First-principles data

[r²SCAN+rVV10] MFM capacitor at 0 V (ferroelectric: Pca21 Hf0.5Zr0.5O2 (111), both electrodes: Ir (111)), 6 cation planes thick, ordered alloy, fcc Ir strained to fit the film, abrupt single-domain model, polarization counted from cubic fluorite, polarized from bottom to top, with one O vacancy just above cation plane 4 from the bottom (by its place in the cubic fluorite), on a site that is threefold in the bulk, one per 45 Å², neutral cell (remark: not checked against measurements; includes a local reversal of the film's polarization; the defect may be spread over several sites; includes a change in the film far from the defect; includes a slide or shear of the stack): vacancy formation energy (relative to O2 at 0 K, uncorrected) = 4.16 eV
[r²SCAN on r²SCAN+rVV10 geometries] pristine GaN (10-10) facet, surface N atom (bonded to 3 Ga, and to O of the adsorbate; 0.1 Å below the adsorbate-free surface's top heavy atom) beside intact adsorbed O2, 1.01 nm⁻² coverage: Bader charge of N (ground state) = -0.94 e, Bader charge of N (with the core hole, counting its charge) = -0.83 e
[r²SCAN+rVV10] amorphous SiO2 with 4.1 OH per nm², band of the Hf-N stretch of N bonded to two C and Hf (mixed with the rock of CH3 bonded to C; 2 modes per cell) at the reacting site after the step O-H* + O-Hf(NEtMe)3* → (O)2Hf(NEtMe)2* + HNEtMe (earlier: Hf(NEtMe)4 binds at O-H and loses NEtMe as HNEtMe), 1.5 nm² cell (remark: one small patch, and a learned potential made the glass; the product may have lower forms): share of the named motion in the band = 33 %
[LAK on r²SCAN geometries] a-In–Ga–Zn–O with cation ratio In:Ga:Zn = 3:2:1, O atom (bonded to 1 In, 1 Ga and 1 Zn; 3.67 Å from the defect) at an O vacancy holding one H (charge +1; as H on metal; the missing O was bonded to 1 In, 1 Ga and 1 Zn; nearest metals Ga at 1.8 Å, Zn at 1.9 Å, In at 2.3 Å, Ga at 3.2 Å and Ga at 3.5 Å) (remark: such values missed their lab check; a learned potential made the glass): quadrupole coupling C_Q of ¹⁷O = 4.83 MHz
[RPBE//r²SCAN+rVV10] pristine Ni(111) surface, reaction NH3 → NH2* + H* (dissociative adsorption), surface supercell of 0.83 nm² (remark: not checked against measurements): adsorption energy before reaction (negative if bound) = -0.45 eV, reaction energy (from the separated reactants to the product) = -0.15 eV
[rev-vdW-DF2//r²SCAN+rVV10] Rh(100) + 0.9 H/nm² (adsorbed on the bare surface), reaction 1/2 H2(g) → H(surface), cell area 1.15 nm² (remark: r2SCAN+rVV10 missed its lab check): mean reaction energy (from zero up to this coverage) = -0.51 eV
[rev-vdW-DF2] bilayer of GaSe-type GaInS2 (S-In-Ga-S from the bottom) on HfSe2 in AbC BccB stacking, stacking sequence read from the bottom up, capital letters denote anions, lattice-matched by strain (remark: not checked against measurements): theoretical band gap = 0.49 eV
[r²SCAN ΔSCF] a-In–Ga–Zn–O with cation ratio In:Ga:Zn = 1:1:2, Ga atom (with a share of the trapped electrons; neighbours O at 1.84, 1.90 and 2.03 Å; nearest metal Zn at 2.56 Å; 1.59 Å from the defect) at an O vacancy (charge 0; the missing O was bonded to 2 In, 1 Ga and 1 Zn; nearest metals Ga at 1.6 Å, In at 1.9 Å, Zn at 2.3 Å, In at 2.7 Å and Ga at 3.0 Å) (remark: not checked against measurements; a learned potential made the glass; includes a lasting rearrangement of the glass): core-level Ga 2p binding-energy shift (relative to its element's mean in the defect-free film) = -0.50 eV
[r2SCAN] amorphous oxide of In and Ga in the atomic ratio 1:5, O atom (bonded to 1 In and 2 Ga; 3.83 Å from the defect) at interstitial H (charge +1; as a hydroxyl; nearest metals Ga at 2.4 Å, Ga at 2.6 Å, Ga at 2.9 Å, Ga at 2.9 Å and In at 3.1 Å) (remark: not checked against measurements; a learned potential made the glass; includes a lasting rearrangement of the glass; without the cell's charged background, about 0.2 eV higher per unit of positive charge; with the core hole its sign may differ): initial-state O 1s binding-energy shift (relative to its element's mean in the defect-free film) = -0.17 eV, initial-state O 1s binding-energy shift (relative to the same atom without the defect) = -0.01 eV
[r²SCAN+rVV10] amorphous La2Si2O7, one H2 molecule, at one cell's bottleneck, in a ring of 3 La, 2 Si and 5 O atoms, centred 1.97 Å from the nearest atom of the undisturbed glass, closest contact H to O 1.99 Å, at the transition state (remark: a learned potential made the glass; bonds of the glass change; the barrier is only a lower bound for its path; a lower path may be missing): harmonic wavenumber of the guest with the glass held still (highest mode) = 4020 cm-1, harmonic wavenumber of the guest with the glass held still (2nd highest mode) = 790 cm-1, harmonic wavenumber of the guest with the glass held still (3rd highest mode) = 630 cm-1, harmonic wavenumber of the guest with the glass held still (4th highest mode) = 580 cm-1, harmonic wavenumber of the guest with the glass held still (5th highest mode) = 480 cm-1
[PBEsol] Cu2O in Pn-3m, interstitial Ni, in the lowest form on its migration path (remark: a rival form or path lies close; not checked against measurements): relaxation volume (charge +1, Fermi level at the valence band top) = 7.8 Å³, relaxation volume (charge +1, Fermi level at the conduction band bottom) = 10.8 Å³
[rev-vdW-DF2] Al(acac)(CH3)2(ads) → Al(acac)(CH3)(ads) + CH3(ads) on Pt(111), acac: acetylacetonate: Al-C distance in the transition state (breaking bond) = 2.83 Å, magnitude of the transition state's imaginary frequency (rigid slab) = 33 cm-1, net Bader charge on the adsorbate in the transition state = 0.90 e, zero-point correction to the forward barrier = -0.01 eV
[r2SCAN] a-In–Ga–Zn–O with cation ratio In:Ga:Zn = 10:1:1, In atom (bonded to 5 O; to 6 O without the defect; 2.69 Å from the defect) at an O vacancy (charge 0; the missing O was bonded to 4 In; nearest metals In at 1.8 Å, In at 2.0 Å, In at 2.4 Å, In at 2.7 Å and In at 3.9 Å) (remark: such values missed their lab check, which had only other elements; a learned potential made the glass): quadrupole coupling C_Q of ¹¹⁵In = 222 MHz, field-gradient asymmetry η = 0.37
[HSE06] zinc-blende cadmium telluride in F-43m, silver dopant on a cadmium site, spin magnetic moments of 1 and 0 μB in charge states 0 and -1, respectively (remark: such values missed their lab check): relaxation energy (charge 0, from the geometry of charge -1) = 0.07 eV, Huang Rhys factor (charge 0, from the geometry of charge -1) = 5.7, effective phonon energy (charge 0, along the 0/-1 configuration coordinate) = 7 meV, relaxation energy (charge -1, from the geometry of charge 0) = 0.08 eV, Huang Rhys factor (charge -1, from the geometry of charge 0) = 6.5, effective phonon energy (charge -1, along the 0/-1 configuration coordinate) = 9 meV
[PBEsol ΔSCF on r²SCAN geometries] α-aluminium oxide in R-3c, defect pair of an yttrium dopant on an aluminum site and a hydrogen interstitial, charge -1, atom: Al with 1 H at 1.59 Å and 6 O at 1.91 to 2.10 Å, 1.6 Å from the defect (remark: such values missed their lab check, which had only other elements): core-level Al 2p binding-energy shift (relative to the perfect crystal) = -0.55 eV
[r2SCAN] anatase TiO2 (I41/amd) doped with W on 6.25% of the Ti sites (1.8×10²¹ cm⁻³), periodic neutral impurities, r2SCAN lattice of the undoped host (remark: the same calculation in HSE06 missed its lab check): change from spin-orbit coupling in the optical effective mass (undoped host with as many electrons in rigid bands) = 0.0 %